Formula, Case, Theory, Remark, Core-level Zn 2p3/2 binding-energy shift (relative to the substrate's own line) [eV]
bare amorphous InGaZnO4, "surface Zn atom (bonded to 3 O, and to N of the adsorbate; 1.5 Å below the adsorbate-free surface's top heavy atom) beside intact adsorbed SiH3(NMe2), coverage 0.86 per nm²", HSE06 ΔSCF on r²SCAN+rVV10 geometries, "its lab check passed, but had no case like this; one small patch, and a learned potential made the glass; at best metastable, as a reacted form is lower", 0.14
"ZnO(0001) (wurtzite, hydroxylated, 5.6 bridging OH/nm²)", "surface Zn atom (bonded to 5 O; 1.2 Å below the adsorbate-free surface's top heavy atom; one of 2 alike) beside reacted EtSH (split into C2H5S (on Zn) and H (on O)), coverage 0.92 per nm²", PBEsol ΔSCF on r²SCAN+rVV10 geometries, "its lab check passed, but had no case like this; the slab has an unscreened polarization field; the slab's own field lowers the top's lines by roughly 0.2 eV against the substrate's; other products may be lower", 0.12